DFT results

formula  symmetry  case  method  result
Y2AgSn  Fm-3m  -  r2SCAN-L  D(E) averaged from about 0.2 eV below to about 0.2 eV above EF 0.939 states/eV per atom; mean Fermi velocity ⟨vF⟩ 2.425 10⁵ m/s
MoSiB4  P6/mmm  on the lattice of MoAlB4  hybrid DFT (HSE06)  D(E) averaged from about 0.2 eV below to about 0.2 eV above EF 0.395 states/eV per atom
intermetallic ScHfSn  P4/nmm  -  SOGGA  D(E) averaged from about 0.2 eV below to about 0.2 eV above EF 0.690 states/eV per atom
strontium calcium nitride SrCaN4  C2  under uniaxial strain of +2% in the [010] direction  DFT (r2SCAN)  D(E) averaged from about 0.2 eV below to about 0.2 eV above EF 0.442 states/eV per atom; elastic strain energy 1.171 meV/atom; axial stress under uniaxial loading (tensile positive) 1.257 GPa
As4GeSiSn2  I-42m  -  BEEF-vdW  D(E) averaged from about 0.2 eV below to about 0.2 eV above EF 0.447 states/eV per atom
Ru2CoCu  R-3m  -  DFT-PBEsol  D(E) averaged from about 0.2 eV below to about 0.2 eV above EF 1.058 states/eV per atom; mean Fermi velocity ⟨vF⟩ 3.759 10⁵ m/s; spin polarisation of the electronic states near the Fermi level 5.40 %; isotropic shear modulus μ (Hill approximation) 133.2 GPa; Young's modulus (Voigt–Reuss–Hill average) 341.8 GPa; c11 494.1 GPa
YNbP2  R-3m  on the lattice of YHfP2  DFT (LDA)  D(E) averaged from about 0.2 eV below to about 0.2 eV above EF 0.397 states/eV per atom; mean Fermi velocity ⟨vF⟩ 4.238 10⁵ m/s
intermetallic YGa  Cmcm  at the lattice parameters of YSi  hybrid DFT (HSE06)  D(E) averaged from about 0.2 eV below to about 0.2 eV above EF 0.575 states/eV per atom; mean Fermi velocity ⟨vF⟩ 3.822 10⁵ m/s